Calculated properties

| Formula | Method | d_TS(Mo-N), breaking bond [angstrom] | Imaginary frequency of the transition state (magnitude, rigid slab) [cm⁻¹] | Q_ads^TS (Bader, net) [e] | ZPE(TS) − ZPE(reactant state) [eV] |
|---|---|---|---|---|---|
| reaction Mo(N(CH3)2)(NH)* → Mo(N(CH3)2)* + NH* on Mo/N-terminated β-Mo2N(001) | rev-vdW-DF2 | 2.94 | 289 | -0.82 | -0.05 |